When MgCdZnO3 [P3m1] is calculated with GGA-PBEsol, the lowest zone-center optical phonon frequency (negative if imaginary) is 46.61 cm-1. We ran HSEsol on a sheet of GaSe and found that its computed max. energy gap near E_F is 2.616 eV and its computed HOMO-LUMO gap is 2.616 eV. When monoclinic In4Ga2P3As3 [Cm, No. 8] is calculated with r²SCAN+D4 (remark: doubtful: it includes the strain energy of another functional's geometry), the ΔE_f is -0.38 eV atom⁻¹. When HfTi2N3 [P-3m1] is calculated with RPBE, the electronic DOS in a window of about ±0.4 eV centered on the Fermi energy is 0.398 states/eV per atom. When the (110) facet of chalcopyrite-type CuPN2 (4.6 Å thick film) is calculated with PBE+D3(BJ) (remark: doubtful: it includes the strain energy of another functional's geometry), the surface energy per unit area is 1.92 J m-2. When the (100) facet of orthorhombic ordered Ge0.5Si0.5O2 [Cmmm, No. 65] (15.3 Å thick film) is calculated with rigid-ion Morse (force field), the surface energy per unit area is 2.00 J m-2. We ran r²SCAN on the (110) facet of rock-salt InSe (4.2 Å thick film) (remark: doubtful: it includes the strain energy of another functional's geometry) and found that its surface energy per unit area is 0.33 J m-2. We ran DFT-LDA on the (11-20) facet of rhombohedral GaAlAsBi [R3m, No. 160] (10.8 Å thick film) and found that its electron affinity χ is 4.53 eV. When Cl incorporated on the S sublattice (Cl_{S}) in 2H-TaS2 (x_Cl = 2.78%) is calculated with PBE+D3(BJ), the cell length a is 3.300 Å, the length of lattice vector c is 11.80 Å, the average bond length at the dopant site (3 nearest neighbors) is 2.571 Å and the lattice volume change on a per-atom basis is 0.502 %. When monoclinic ordered Zr0.5Ti0.5Si2 [Pm, No. 6] is calculated with TPSS, the computed electronic band gap is 0.00 eV. When tetragonal KNa2SbS4 [I-42m, No. 121] is calculated with AM05, the hole effective mass (harmonic mean over directions) is 1.133 mₑ. When the (010) facet of orthorhombic Ni5CuAl6 [Cmmm, No. 65] (12.2 Å thick film) is calculated with GGA-PBEsol, the electronic DOS in a window of about ±0.2 eV centered on the Fermi energy is 0.436 states/eV per atom. When orthorhombic Cu3TaSe2S2 [Cmm2, No. 35] is calculated with rSCAN (remark: doubtful: it includes the strain energy of another functional's geometry), the mixing energy relative to Cu3TaS4 and Cu3TaSe4 in the P-43m structure is -3.405 meV/atom. We ran GGA-PBE on the (10-10) facet of hcp Ni (12.9 Å thick film) and found that its net magnetization is 0.65 μB per atom. We ran r²SCAN on monoclinic ordered Sn0.5Si1.5GeN4 [Pm, No. 6] and found that its mixing energy relative to SnGe5N8 and SnSi5N8 in the Pm structure is 12.59 meV/atom. When Cs substituting for Sr in Sr [Im-3m] (3.12% Cs) is calculated with GGA-PBEsol, the cell length a is 4.693 Å, the average bond length at the dopant site (8 nearest neighbors) is 4.129 Å and the lattice volume change on a per-atom basis is 1.066 %.